DFT results

Compound, Theory, Remark, Result
SrO (110)–Rh (001) interface, r²SCAN+rVV10, -, spacing 2.29 Å
Im-3m W(111) on R-3m YOF(0001), r²SCAN+rVV10, this method failed a lab check: work of separation, work of separation 0.70 J/m²